{"formula": "AuCrTe2(11-20) surface", "sg": "R-3m", "case": "5.9 Å film", "xc": "AM05", "magnetization M [μB/atom]": 0.75}
{"formula": "MnNiF6", "sg": "R-3", "observed": "saturation moment per atom = 0.569 μB (LiSbF6 type, 4.2 K, magnetization vs 1/H)", "xc": "r²SCAN", "magnetization M [μB/atom]": 0.62}
{"formula": "Mg4TiIn", "sg": "Amm2", "xc": "PBEsol", "magnetization M [μB/atom]": 0.22}
{"formula": "Fe3InSn2", "sg": "Cmmm", "xc": "r²SCAN", "remark": "not the ground state", "magnetization M [μB/atom]": 1.11}
{"formula": "Fe2ZnAl", "sg": "I-4m2", "case": "(100) surface, 5.4 Å film", "xc": "HSE06", "magnetization M [μB/atom]": 1.45}
{"formula": "U2SbN2(100) surface", "sg": "I4/mmm", "case": "5.7 Å film", "xc": "PBEsol+D3(BJ)-ATM", "magnetization M [μB/atom]": 0.72}
{"formula": "Rb2Ni3S4", "sg": "Fmmm", "case": "(110) surface, 7.5 Å film", "xc": "HISS", "magnetization M [μB/atom]": 0.15}
{"formula": "Fe6GaGe", "sg": "Amm2", "xc": "PBEsol", "magnetization M [μB/atom]": 1.58}
{"formula": "α-TeVO4(001) surface", "case": "18.1 Å film", "xc": "HSE06", "magnetization M [μB/atom]": 0.17}
{"formula": "Mn2Zr2CGe2", "sg": "I4/mmm", "case": "(100) surface, 9.5 Å film", "xc": "HSE06", "magnetization M [μB/atom]": 1.05}
{"formula": "Mn2Ga2Se5", "sg": "P-3m1", "case": "sheet, 2 layers", "xc": "MS0", "remark": "not the ground state", "magnetization M [μB/atom]": 1.11}
{"formula": "CrNiN2", "sg": "I-42d", "case": "(110) surface, 4.5 Å film", "xc": "PBEsol", "magnetization M [μB/atom]": 0.11}
{"formula": "LaCoBC", "sg": "P4/nmm", "xc": "TM", "magnetization M [μB/atom]": 0.14}
{"formula": "PrSF", "sg": "P4/nmm", "xc": "PBEsol", "magnetization M [μB/atom]": 0.67}
{"formula": "CaFe3O4", "sg": "Pm-3m", "xc": "EV93", "magnetization M [μB/atom]": 1.50}
{"formula": "BaRh2F12", "sg": "P-1", "xc": "r²SCAN", "magnetization M [μB/atom]": 0.27}
{"formula": "Ba3Fe2O8", "sg": "R-3m", "xc": "WC", "magnetization M [μB/atom]": 0.46}
{"formula": "IrRh2CoAl4(10-10) surface", "sg": "R-3m", "case": "3.6 Å film", "xc": "r²SCAN", "magnetization M [μB/atom]": 0.21}
{"formula": "TiCrAlC(11-20) surface", "sg": "P-6m2", "case": "7.3 Å film", "xc": "PBEsol", "magnetization M [μB/atom]": 0.13}
{"formula": "Mg3HfTiMnN6", "sg": "C2", "xc": "LAK", "magnetization M [μB/atom]": 0.25}
{"formula": "CsCo3O6(100) surface", "sg": "C2/m", "case": "9.4 Å film", "xc": "r2SCAN+rVV10", "magnetization M [μB/atom]": 0.20}
{"formula": "EuZn2Sn2", "sg": "P4/nmm", "xc": "PBEsol", "magnetization M [μB/atom]": 1.39}
{"formula": "Sc4Co2Au", "case": "thin film exposing the (0001) face, about 14 Å thick (on the ordered crystal's own axes), with Ti for the outermost Sc", "xc": "r²SCAN", "remark": "doubtful: the run may have ended in a false, metastable or unconverged electronic or spin state", "magnetization M [μB/atom]": 0.11}
{"formula": "PdCoGe", "sg": "P4/nmm", "xc": "r2SCAN+rVV10", "magnetization M [μB/atom]": 0.29}